rev-vdW-DF2 gives the reaction CH3C* → CH2C* + H* on Hf/N-terminated HfN(100) (remark: not checked against measurements) a reaction energy at infinite separation of the adsorbed species of -0.07 eV.

rev-vdW-DF2 predicts that the reaction AlH(CH3)2* → AlH(CH3)* + CH3* on Al/Ni-terminated NiAl(110) precovered with 7.5 CH3 per nm² (0.94 nm² cell) (remark: this method puts whole depositions too far uphill; the layer rearranges into a lower form than its reference; an adsorbed state may be short-lived) has a reaction energy at infinite separation of the adsorbed species of -0.36 eV.

RPBE//rev-vdW-DF2 predicts that Al(CH3)F(ads) → AlF(ads) + CH3(ads) on Pt(111) (remark: this method puts whole depositions too far uphill; a bond is so stretched that an adsorbate may be little more than its pieces) has a reaction energy at infinite separation of the adsorbed species of -0.40 eV.

r2SCAN+rVV10 gives the etch step (*Si)SiCl3 → *SiCl + SiCl2(g) (SiCl2 leaving; once the site has reacted with 2 HCl) on chlorine-passivated Si0.5Ge0.5(100)-2×1 surface with a single Cl bonded to every dimer atom (at the Si that loses its 2.04 Å and 2.38 Å bonds, starting from Cl at 2.04, 2.04, 2.04 Å and Si at 2.38 Å, 1.22 nm² surface cell) (remark: not checked against measurements; includes the strain of a crowded layer; may include the relief of strain in an etched pit; one random arrangement of the alloy) an energy change to the adsorbed products prior to desorption of 1.24 eV.

RPBE//rev-vdW-DF2 gives the reaction Al(CH3)3* → Al(CH3)2* + CH3* on Al-terminated θ-CuAl2(001) precovered with 1.1 iPr-amd per nm² (1.83 nm² cell, iPr-amd: N,N'-diisopropylacetamidinate) (remark: this method puts whole depositions too far uphill) a reaction energy at infinite separation of the adsorbed species of -0.38 eV.

PBE0-D3(BJ) on r2SCAN+rVV10 geometries gives the reaction La-O + HCl → La-Cl + H-O of one molecule with one La-O bond in La2O3 glass (one typical site: 2.46 Å bond, attacked La with 7 O neighbors, leaving O with 4 La neighbors, angles to the bond 104°, 106° and 135°) (remark: the same calculation in r2SCAN+rVV10 missed its lab check on reaction energies; a learned potential made the glass; other bonds change too; the search is unsure in glasses with a metal; the molecule falls apart with no barrier; the attacked bond doesn't fully break; includes a lasting rearrangement of the glass) a reaction energy relative to the gas-phase molecule and the pristine glass (negative = exothermic) of -1.71 eV.

rev-vdW-DF2 gives the elementary step RuCl(CO)* → Ru(CO)* + Cl* at the Al/Ru-terminated (110) surface of RuAl (remark: this method puts whole depositions too far uphill) a reaction energy at infinite separation of the adsorbed species of 0.46 eV.

RPBE//rev-vdW-DF2 gives CH2OH(ads) → CHOH(ads) + H(ads) on Al-terminated D023-ZrAl3(110) (remark: not checked against measurements) a reaction energy at infinite separation of the adsorbed species of 0.76 eV.

RPBE//r2SCAN+rVV10 gives the reaction SiH3* → SiH2* + H* (decomposition of an adsorbed fragment; the group's H moves to a surface Ge atom that is three or more bonds from its site, and its Si atom bonds to a surface Ge atom that is two bonds from its site) at the two atoms of one dimer (Ge-SiH3 and Ge-H) on otherwise clean Ge(001)-2×1 with its in-plane lattice constant strained by −3.0% (slab model with a 2.41 nm² lateral cell) (remark: not checked against measurements; a state with two lone dangling bonds may have a lower, spin-polarized form) a net energy change on reaction, ΔE of 0.61 eV.

optB88-vdW//rev-vdW-DF2 gives cyclo[CCH2CHCHCCHCHCH](ads) + O(ads) → cyclo[CCHCHCHCCHCHCH](ads) + OH(ads) on Rh(100) (remark: not checked against measurements) a reaction energy at infinite separation of the adsorbed species of -0.14 eV.

optB88-vdW//rev-vdW-DF2 gives the MoH2* + H* → MoH* + H2* step on the (110) facet of tetragonal-phase MoSi2 with Mo/Si termination (remark: this method puts whole depositions too far uphill) a reaction energy at infinite separation of the adsorbed species of 0.66 eV.

rev-vdW-DF2 gives CH2CHCH(CH2)O* + O* → CH2CCH(CH2)O* + OH* on Ir(100) (remark: not checked against measurements) a reaction energy at infinite separation of the adsorbed species of -0.11 eV.

r2SCAN+rVV10//rev-vdW-DF2 gives H loss from cyclo[C(CCH3)CHCHCHCH]* to the surface, giving cyclo[C(CCH2)CHCHCHCH]* + H*, on Co/Si-terminated CoSi2(110) (remark: not checked against measurements; the surface itself rearranges) a reaction energy at infinite separation of the adsorbed species of 0.51 eV.

PBE0-D3(BJ) on r2SCAN+rVV10 geometries gives the reaction Si-O + HCl → Si-Cl + H-O of one molecule with one Si-O bond in densified non-crystalline SiO2 (typical-bond average, N = 3) (remark: the same calculation in r2SCAN+rVV10 missed its lab check on reaction energies; the glass is a bond-switching model; at some sites the attacked bond doesn't fully break) a reaction energy relative to the gas-phase molecule and the pristine glass (negative = exothermic) of 1.88 eV.

rev-vdW-DF2 predicts that the decomposition of adsorbed SiHN(C(CH3)(NCH3))(CH3) to adsorbed N,N'-dimethylacetamidinate and adsorbed SiH over Co(0001) (Me-amd: N,N'-dimethylacetamidinate) (remark: not checked against measurements) has a reaction energy at infinite separation of the adsorbed species of -0.05 eV.

RPBE//rev-vdW-DF2 gives HI* → H* + I* on F-precovered Ru(0001) (11.8 F/nm²) (slab area 1.02 × 10⁻¹⁴ cm² per cell) (remark: not checked against measurements) a reaction energy at infinite separation of the adsorbed species of -0.89 eV.

RPBE//r2SCAN+rVV10 gives the etch step (*N)2(*NH)SiF + HF(g) + HF(g) → (*N)2SiF2 + *NH2 + HF(g) (HF breaking the Si-N back bond (to *NH), with a second HF as the proton's relay) on amorphous Si3N4 with 4.3 NH2 and 4.3 NH per nm² (at the Si that starts bonded to F at 1.61, N at 1.70, N at 1.78 and N at 1.82 Å, whose 1.70 Å bond breaks, 1.16 nm² cell) (remark: not checked against measurements; its edge-sharing tetrahedra may be unusually reactive; one patch of a glass that a learned potential made; one site of one small amorphous model; the path runs on past a lower adduct; the surface is metastable, as it has a lower form) a ΔE (separated reactants → separated products) of 1.71 eV, an energy change on forming the adsorbed products from the separated reactants of 1.39 eV and an energy required to desorb the volatile reaction product of 0.32 eV.

optB88-vdW//rev-vdW-DF2 gives the reaction Ta((CH3)3CN)(N(CH3)2)3(NH2)* → Ta((CH3)3CN)(N(CH3)2)2(NH2)* + N(CH3)2* on N-terminated ε-TaN(10-11) (remark: this method puts whole depositions too far uphill) a reaction energy at infinite separation of the adsorbed species of -2.05 eV.

RPBE//rev-vdW-DF2 predicts that the reaction CO* → C* + O* on Si/Ti-terminated Ti5Si3(0001) (remark: not checked against measurements; the program warned about an electronic state; an adsorbed atom has sunk below the surface) has a reaction energy at infinite separation of the adsorbed species of -4.29 eV.

r2SCAN+rVV10//rev-vdW-DF2 predicts that the reaction SiI3CH3* → CH3* + SiI3* on Si-terminated Mo5Si3(110) (remark: not checked against measurements) has a reaction energy at infinite separation of the adsorbed species of -0.85 eV.

ωB97M-V//r2SCAN+rVV10 predicts that the reaction O-H* + InMe3 → O-InMe2* + CH4 (first ligand exchange) on GaN(0001), with OH on three in four of the top Ga atoms and H2O on the rest (1.05 nm² cell) (remark: not checked against measurements; the polar slab has an unscreened field) has a reaction energy from separated reactants to separated products, best site found of -2.24 eV.

r2SCAN+rVV10 gives the reaction WF5* → WF4* + F* (further dissociation; following WF6 → WF5* + F*; the grafted W is bonded to one N of the surface) on bare TiN(100) facet (slab model with a 1.16 nm² lateral cell) (remark: not checked against measurements; its electronic state is in doubt) a net energy change on reaction, ΔE of 0.53 eV and a best-site reaction energy to the product, among the sites sampled of 0.38 eV.

RPBE//rev-vdW-DF2 predicts that the reaction AlCl* → Al* + Cl* on Al/Rh-terminated RhAl(110) precovered with 4.9 AlCl per nm² (1.01 nm² cell) (remark: this method puts whole depositions too far uphill; an adsorbed state may be short-lived) has a reaction energy at infinite separation of the adsorbed species of 1.50 eV.

rev-vdW-DF2 on r2SCAN+rVV10 geometries gives the reaction Ge-Se + NH3 → Ge-NH2 + H-Se of one molecule with one Ge-Se bond in GeSe2 glass (attack at the Ge of one GeSe4 unit, 2.38 Å bond taken as typical, leaving Se shared by 2 Ge with a bridging angle of 80°) (remark: the same calculation in r2SCAN+rVV10 missed its lab check on reaction energies; a learned potential made the glass) a reaction energy relative to the gas-phase molecule and the pristine glass (negative = exothermic) of 0.79 eV.

r2SCAN+rVV10 gives the reaction Ti-O + HF → Ti-F + H-O of one molecule with one Ti-O bond in SrTiO3 glass (at one 1.84 Å bond picked for a low product, with the attacked Ti bonded to 5 O, and the leaving O to 1 Ti and 4 Sr at angles of 89°, 95°, 105° and 159° to the bond) (remark: this method missed its lab check on reaction energies; a learned potential made the glass; other bonds change too; the search is unsure in glasses with a metal; the molecule falls apart with no barrier; the attacked bond doesn't fully break) a reaction energy relative to the gas-phase molecule and the pristine glass (negative = exothermic) of -2.25 eV.

HSE06-D3(BJ)//r2SCAN+rVV10 predicts that the etch step *SnCl2 + HCl(g) → *SnCl2-Cl + H (on 1 O) (HCl splitting its H-Cl bond; once the site has reacted with 2 HCl) on bare (110) surface of rutile SnO2 (simulation box with 1.29 nm² in-plane area) (remark: not checked against measurements; a surface atom is also pulled from its site; other bonds change too; sensitive to the slab's thickness; the product isn't quite the equation's) has a reaction energy ΔE_r (product relative to isolated reactants) of -2.20 eV.

optB88-vdW//rev-vdW-DF2 gives AlHCl* → AlH* + Cl* on the Al-terminated Ni2Al3(10-11) surface (remark: this method puts whole depositions too far uphill) a reaction energy at infinite separation of the adsorbed species of -0.34 eV.

rev-vdW-DF2 on r2SCAN+rVV10 geometries gives the reaction Si-O + HCl → Si-Cl + H-O of one molecule with one Si-O bond in Si4O5N2 glass (one bond selected for low E_TS, r = 1.63 Å, θ(Si–O–Si) = 131°, nearest neighbors of attacked Si: 3 O and 1 N, of leaving O: 2 Si) (remark: the same calculation in r2SCAN+rVV10 missed its lab check on reaction energies; a learned potential made the glass; the attacked bond doesn't fully break) a reaction energy relative to the gas-phase molecule and the pristine glass (negative = exothermic) of 0.41 eV.

r2SCAN+rVV10 gives the etch step (*F)(*NH)AlF2 → the surface without it + AlF3(g) (AlF3 leaving; once the site has reacted with 3 HF) on bare AlN(10-10) (0.93 nm² cell) (remark: not checked against measurements; the initial surface has a lower form) a reaction energy for infinitely separated products of 2.93 eV.

PBE0-D3(BJ) on r2SCAN+rVV10 geometries predicts that the reaction Si-O + HBr → Si-Br + H-O of one molecule with one Si-O bond in silicon oxycarbide (amorphous, 9 at% C, 0 at% H, model formula Si42C10O64) (for one 1.67 Å Si–O bond selected for low product energy, attacked Si coordinated by 4 O, leaving O by 2 Si, Si–O–Si angle 133°) (remark: the same calculation in r2SCAN+rVV10 missed its lab check on reaction energies; the glass is a bond-switching model) has a reaction energy relative to the gas-phase molecule and the pristine glass (negative = exothermic) of -1.24 eV.

rev-vdW-DF2 predicts that CH2CHCCH* → CH2CHCC* + H* on the Si/Ti-terminated C54-TiSi2(131) surface (lattice parameters a < b < c) (remark: not checked against measurements) has a reaction energy at infinite separation of the adsorbed species of 0.32 eV.

PBE0-D3(BJ) on r2SCAN+rVV10 geometries gives the reaction Zn-O + HF → Zn-F + H-O of one molecule with one Zn-O bond in Zn2SiO4 glass (at a representative 2.09 Å Zn–O bond, with the attacked Zn coordinated by 4 O, and the leaving O by 1 Si and 3 Zn at 89°, 104° and 121° to that bond) (remark: the same calculation in r2SCAN+rVV10 missed its lab check on reaction energies; a learned potential made the glass; other bonds change too; the search is unsure in glasses with a metal; the molecule falls apart with no barrier) a reaction energy relative to the gas-phase molecule and the pristine glass (negative = exothermic) of 0.51 eV.